| Formula | System | Method | Remark | Result |
|---|---|---|---|---|
| reaction RhCl(PF3)2* + Al* → Rh(PF3)2* + AlCl* on the Rh(211) surface | - | harmonic transition-state theory on rev-vdW-DF2 | this method missed its lab check on barriers; a bond is so stretched that an adsorbate may be little more than its pieces; the barrier may be far too high, as the path may not begin at the reactant's lowest pose; the path may not begin at the reactant's pose; further bonds break past the saddle | log10 of the forward rate constant in s⁻¹ (200 °C, per site at unit coverages) 4.5; log10 of the forward rate constant in s⁻¹ (300 °C, per site at unit coverages) 5.9; log10 of the forward rate constant in s⁻¹ (400 °C, per site at unit coverages) 6.9 |
| surface reaction Ir(CH2CHCH2)3(ads) → Ir(CH2CHCH2)2(ads) + CH2CHCH2(ads) on CO-covered Ir(111) (5.6 CO per nm²) | 1.61 nm² cell | harmonic transition-state theory on optB88-vdW//rev-vdW-DF2 | the same calculation in rev-vdW-DF2 missed its lab check on clean surfaces' barriers; the barrier may be too high, as the path starts above the reactants' lowest state; no saddle was found on the path; may be too fast, as any rise to the separated fragments isn't counted | log10 of the forward rate constant in s⁻¹ (200 °C) 6.9; log10 of the forward rate constant in s⁻¹ (300 °C) 8.1; log10 of the forward rate constant in s⁻¹ (400 °C) 9.0 |
| reaction Ru(C6H6)(tmm)* → Ru(cyclo[CCHCHCHCHCH])(tmm)* + H* on Ru(0001) precovered with 10.1 H per nm² | 1.59 nm² cell, tmm: trimethylenemethane | harmonic transition-state theory on r2SCAN+rVV10//rev-vdW-DF2 | the same calculation in rev-vdW-DF2 missed its lab check on clean surfaces' barriers; the barrier may be too high, as the path starts above the reactants' lowest state; the search may have missed a lower arrangement of the layer; may be too fast, as any rise to the separated fragments isn't counted | log10 of the forward rate constant in s⁻¹ (200 °C) 5.5; log10 of the forward rate constant in s⁻¹ (300 °C) 6.8; log10 of the forward rate constant in s⁻¹ (400 °C) 7.7 |